Formula, Case, Functional, Remark, pre-exponential factor including the ZPE term at 25 °C (log10 of the value in s⁻¹), "log10 of the reaction rate constant k in s⁻¹ at 400 °C, starting from the molecular precursor state beside the bond", "log₁₀ of the pseudo-first-order rate constant per bond in s⁻¹, in equilibrium with gas at 1 bar and 400 °C", pre-exponential factor including the ZPE term at 400 °C (log10 of the value in s⁻¹), "log10 of the reaction rate constant k in s⁻¹ at 900 °C, starting from the molecular precursor state beside the bond", "log₁₀ of the pseudo-first-order rate constant per bond in s⁻¹, in equilibrium with gas at 1 bar and 900 °C"
hydrogenated amorphous silicon carbide (SiC:H) with 42% H (modelled as Si40C44H60), "reaction Si-H + CH3OH → Si-OCH3 + H2 of one molecule with one Si-H bond, at one 1.48 Å bond picked as typical, with the attacked Si bonded to 1 H and 3 C, and the leaving H to 1 Si", transition-state theory on r2SCAN+rVV10, not checked against measurements; the glass is a bond-switching model; no tunnelling or back reaction, 14.6, -5.4, -14.4, 13.3, 2.2, -6.5